First-principles data

* Au (Fm-3m), free-standing 3.1 nm thick (111) film, 13 atomic layers: r²SCAN relaxed interlayer spacing (layers 1 and 2 from the top) 2.414 Å, relaxed interlayer spacing (layers 2 and 3 from the top) 2.369 Å, relaxed interlayer spacing (layers 3 and 4 from the top) 2.366 Å
* C$_{2}$H$_{4}$_ad → 2 CH$_{2}$_ad on Mo(110): harmonic transition-state theory on r²SCAN+rVV10//rev-vdW-DF2 (remark: the same calculation in rev-vdW-DF2 missed its lab check on barriers) log10 of the forward rate constant in s⁻¹ (200 °C) 4.2, log10 of the forward rate constant in s⁻¹ (300 °C) 5.8, log10 of the forward rate constant in s⁻¹ (400 °C) 6.9, log10 of the backward rate constant in s⁻¹ (300 °C, per site at unit coverages) 1.0, log10 of the reaction probability per collision from the gas (300 °C) 0.0
* free-standing (001) slab of polar orthorhombic (Pca21) Hf$_{0.5}$Zr$_{0.5}$O$_{2}$ with 4 cation layers, polar axis c, Hf and Zr in alternate planes, with 2 × (O replaced by 2 F) on each face per 26 Å² cell, faces named by its polarization as cut: LDA on r²SCAN+rVV10 geometries (remark: not checked against measurements) energy of the crystal that it was cut from relative to the bulk monoclinic (P21/c) phase 43.9 meV per cation
* (101) surface of α-cristobalite SiO$_{2}$ with 4.9 Q³ silanols/nm², band of the O-H stretch of OH bonded to Si (2 modes per cell) at the reacting site before the step O-H* + SiH2I2 → O-SiH2I* + HI, 1.6 nm² cell: rev-vdW-DF2 (remark: not checked against measurements) infrared intensity (per cell, field normal to the surface) 6.0 km/mol
* the gas-phase reaction Pb(OH)3 → Pb(OH)2 + OH: CCSD(T)//PBE0-D3(BJ) (remark: not checked against measurements) bond dissociation enthalpy at 298 K 77.7 kJ/mol
* H_i near the a-Al$_{2}$O$_{3}$/a-InGaZnO$_{4}$ interface, 4.7 Å into the amorphous InGaZnO4 from interface 1, bonded to 1 O at charge +1, bonded to 1 In + 1 Zn at charge -1: HSE (remark: one site in one model; shallow levels aren't counted; includes a wider rearrangement of the stack) stable charge across the gap of amorphous InGaZnO4 1 e
* aqueous cleavage of the Si-O bond of Si(OCH3)2(CH2OC(O)(C(CH3)(=CH2)))-OCH3 by OH⁻, 3 further explicit waters, etchant at 1 mol/L, associative path: r²SCAN-D4/SMD//B3LYP-D4 (remark: this method missed its lab check) Gibbs energy barrier at 25 °C (largest rise from the reactants or any minimum reached first) 51.7 kJ/mol, log10 of the Eyring rate per bond in s⁻¹ (25 °C, 1 mol/L of etchant) 3.7
* free pair of neutral silicon and manganese atoms, lowest electronic state found, relative to the separate atoms: scalar-relativistic MP2 (remark: not checked against measurements) interaction energy (1 Å apart) 59.13 eV, interaction energy (1.4 Å apart) 9.386 eV, interaction energy (1.5 Å apart) 5.543 eV, interaction energy (1.6 Å apart) 3.009 eV, interaction energy (1.8 Å apart) 1.428 eV, interaction energy (2 Å apart) -0.270 eV
* fluorinated MgO(111) surface (13.1 bridging F/nm²) after substitution of 3.3 O/nm² with 2 F per O, 0.92 nm² cell: r²SCAN+rVV10 (remark: a rebuilt layer, which a real surface needn't reach) highest occupied level of the slab's upper half (relative to vacuum) -7.84 eV, lowest unoccupied level of the slab's upper half (relative to vacuum) -2.00 eV
* α-Al$_{2}$O$_{3}$ (0001) (hydroxylated, bridging OH: 15.3 nm⁻²), surface O atom (bonded to H and 2 Al, and to Al of the adsorbate; donating 2 H bonds to O; 0.2 Å above the adsorbate-free surface's top heavy atom) beside reacted AlMe (turned into CH4Al (with H from the slab, on O)), coverage 0.73 per nm²: r²SCAN on r²SCAN+rVV10 geometries (remark: other products may be lower) Bader charge of O (ground state) -1.56 e, Bader charge of O (with the core hole, counting its charge) -0.96 e
* amorphous MoO$_{3}$ slab with a surface OH density of 4.1 per nm², modeling the native oxide on molybdenum, reaction O-H* + Ru(tmm)(CO)3 → O-Ru(CO)3(tmm·H)* (Ru(tmm)(CO)3 = tricarbonyl(trimethylenemethane)ruthenium) at a full inhibitor layer of 3-hexyne (bound by hexyne + H* → C6H11*; 2.7 per nm²), less one molecule per cell,, 1.46 nm² cell, gas at 10 Pa: transition-state theory on rev-vdW-DF2//r²SCAN+rVV10 (remark: not checked against measurements; a surface atom is drawn up, over an unknown barrier; an unconfirmed saddle; one patch of a glass that a learned potential made; with estimated vibrations) Arrhenius activation energy of the reaction from the adsorbed state (250 °C) 1.57 eV, log10 of the rate constant of the reaction from the adsorbed state in s⁻¹ (250 °C) -2.5, log10 of the reverse rate constant in s⁻¹ (250 °C) 1.9, log10 of the forward rate per site in s⁻¹, ignoring the reverse reaction (250 °C) -10.1
* Ru (P63/mmc), Br trapped at a vacancy, Br next to 12 Ru: r²SCAN+rVV10 on rescaled r²SCAN geometries (remark: not checked against measurements; the small cell strains the interstitial, raising its energy) binding energy of interstitial Br to the vacancy (positive if they attract, without zero-point energy) 8.54 eV, binding energy of interstitial Br to the vacancy (positive if they attract, with zero-point energy from r2SCAN) 8.58 eV
* a-InGaO (In:Ga = 3:1), In atom (bonded to 5 O at 2.05 to 2.20 Å), defect-free, quenched sample 3: r²SCAN (remark: such values missed their lab check, which had only other elements; a learned potential made the glass) quadrupole coupling C_Q of ¹¹⁵In -255 MHz, field-gradient asymmetry η 0.13
* amorphous Si3N4 with 4.3 NH2 and 4.3 NH per nm², tetrakis(tert-butoxo)hafnium adsorbed on a full inhibitor layer of acetic acid (bound by AcOH + NH2* → C2H3O2* + NH3; 4.3 per nm²), 1.16 nm² cell, gas at 10 Pa: transition-state theory on rev-vdW-DF2//r²SCAN+rVV10 (remark: not checked against measurements; crowded by its periodic images; one patch of a glass that a learned potential made; the slab has a lower form; with estimated vibrations) log10 of the equilibrium fractional coverage by the intact molecule, ignoring reactions (250 °C) -10.6
* rutile SnO$_{2}$ (#136), $\mathrm{S_{O}}$ defect: r²SCAN Bader charge of the S atom (defect charge +6) 2.56 e, Bader charge of the S atom (defect charge +4) 1.21 e, Bader charge of the S atom (defect charge 0) -0.93 e
* a-InGaZnO$_{4}$ model prepared by cooling at 3 K/ps, Zn atom (neighbours O at 1.91, 1.95 and 1.98 Å; nearest metal In at 2.95 Å; 2.08 Å from the defect) at an O vacancy (charge +1; the missing O was bonded to 1 Ga and 3 Zn; nearest metals Ga at 1.8 Å, Zn at 2.1 Å, Zn at 2.9 Å, Zn at 3.1 Å and Ga at 3.3 Å): HSE06 on r²SCAN geometries (remark: not checked against measurements; a learned potential made the glass; it may ionize in a larger cell; the isotropic part lacks core polarization; this form is never the stable one in HSE06) isotropic ⁶⁷Zn hyperfine coupling 41.9 MHz, principal ⁶⁷Zn hyperfine value (smallest in size) 38.2 MHz, principal ⁶⁷Zn hyperfine value (middle in size) 40.5 MHz, principal ⁶⁷Zn hyperfine value (largest in size) 46.8 MHz
* process AlH$_{2}$(OSiH$_{3}$)(g) + e⁻ → AlH$_{2}$(g) + SiH$_{3}$O⁺(g, rearranged) + 2e⁻: PBE0-D3(BJ)//ωB97X-D3(BJ) (remark: not checked against measurements) thermochemical threshold energy at 0 K 11.82 eV
* glassy HfF$_{4}$, ligand transfer F* + Hhfac → hfac* + HF, which hands hfac to a top Hf atom (originally bonded to 6 F), 1.39 nm² cell: r²SCAN+rVV10 (remark: not checked against measurements; one site of one small amorphous model) adsorption energy before reaction (negative if bound) -1.53 eV, reaction energy (from the separated reactants to the adsorbed products, before desorption) -0.01 eV, reaction energy (from the separated reactants to the separated products, in the surface's lowest form found) -0.64 eV
* dissociation of SnH$_{2}$(AsH$_{3}$)⁺ into SnH$_{2}$ and AsH$_{3}$⁺ in the gas phase: ωB97M-V//ωB97X-D3(BJ) (remark: not checked against measurements) dissociation energy at 0 K 2.66 eV
* free pair of neutral aluminum and indium atoms, lowest electronic state found, head-on collision, by centre-of-mass energy: scalar-relativistic Hartree-Fock (remark: not checked against measurements) distance of closest approach (at 1000 eV) 0.532 Å, distance of closest approach (at 3000 eV) 0.3603 Å
* Ga$_{2}$O$_{3}$ in the amorphous phase, O atom (bonded to 3 Ga; 2.43 Å from the defect) at an O vacancy holding one H (charge +1; as H on metal; the missing O was bonded to 4 Ga; nearest metals Ga at 1.8 Å, Ga at 2.1 Å, Ga at 2.2 Å, Ga at 2.3 Å and Ga at 3.4 Å): HSE06 on r²SCAN geometries (remark: such values missed their lab check; a learned potential made the glass) quadrupole coupling C_Q of ¹⁷O 6.16 MHz
* gas-phase reaction SnMe3(OiPr) → SnMe2(OiPr) + Me: PBE0-D3(BJ) Sn-C distance to the leaving ligand in the reactant 2.143 Å, total Wiberg-Mayer bond order to the leaving ligand 0.86, relaxed force constant of the bond that breaks 212 N/m, Bader charge on the leaving ligand in the reactant -0.38 e, electronic dissociation energy to unrelaxed fragments 330 kJ/mol
* reaction acac* → CH3C(O)CC(CH3)O* + H* on Ru/Si-terminated CsCl-type RuSi(110), acac: acetylacetonate: RPBE//rev-vdW-DF2 activation barrier from the adsorbed reactant 0.44 eV
* second intermediate in the aqueous cleavage of the Si-Si bond of SiH2(OH)-SiH2SiH3 (a cluster model of silicon) by HF, 3 further explicit waters, etchant at 1 mol/L, associative path; at this point: with the bond broken and a new group on the center: B3LYP-D4/C-PCM Si-Si distance (bond to the leaving group) 4.051 Å, Si-F distance (new bond) 1.634 Å, angle between the new bond and the bond to the leaving group 95 degrees